DFT results

We ran r2SCAN on Mg3Ag12Al [P4/mmm] and found that its energy width ΔE of the hyperbolic window is 0.00 eV and its mean interband ε″ (800–2500 nm) is 12.
We ran r2SCAN+U on CuMn2V3(PO4)6 [No. 1] and found that its spacing between the uppermost valence band and the next one of like spin is 0.62 eV.
We ran r2SCAN on HfMnPd14 [No. 123] and found that its total DOS at the Fermi energy calculated with SOC is 0.86 per eV per atom.
We ran r2SCAN+rVV10 on RbHgAsSe3 [No. 11] and found that its formation energy from the elements is -0.52 eV atom⁻¹.
We ran r2SCAN+rVV10 on AuSe2Br6 [No. 2] and found that its electron density-of-states effective mass is 2.4 m0, its effective conduction band density of states (300 K) is 9.4e+19 per cm³, its splitting between the lowest CB and the next like-spin CB is 0.56 eV, its hole effective mass mh* is 1.5 m0, its density of states effective mass of holes is 3.0 m0 and its effective density of states in the valence band at 300 K is 1.3e+20 per cm³.
When Ti5Si2Sb [I4/mcm] is calculated with r2SCAN, the (ρλ)_max (worst transport axis) is 24.9 ×10⁻¹⁶ Ω m².
We ran r2SCAN+rVV10 on K2PbZn2S4 [No. 12] and found that its conduction-band effective mass is 0.53 m0.
When CuAu2 [No. 139] is calculated with r2SCAN, the modulus of rigidity (G) is 27.1 GPa, the E-modulus is 76.8 GPa, the lateral contraction ratio ν is 0.42, the mass density is 16.3 g/cc, the bulk modulus is 152 GPa and the AU is 1.0.